DFT results

Task: estimate the r²SCAN result for Mg$_{4}$YSc$_{3}$Ir$_{2}$ [Amm2] (-0.75% biaxial strain parallel to (010)) (remark: doubtful).
Answer: electronic density of states near the Fermi level (within about 0.2 eV) 0.459 states/eV per atom

Task: estimate the LDA result for Cu$_{2}$As [Fm$\bar{3}$m] (keeping the Rh$_{2}$As lattice).
Answer: electronic density of states near the Fermi level (within about 0.2 eV) 0.385 states/eV per atom and mean Fermi speed 8.097 10⁵ m/s

Q: What does MS-B86bl give for PtSe [R3m]?
A: The electronic density of states near the Fermi level (within about 0.2 eV) is 0.468 states/eV per atom.

Task: estimate the HSE result for HfRhSi$_{2}$ [Pmn2$_{1}$].
Answer: electronic density of states near the Fermi level (within about 0.2 eV) 0.293 states/eV per atom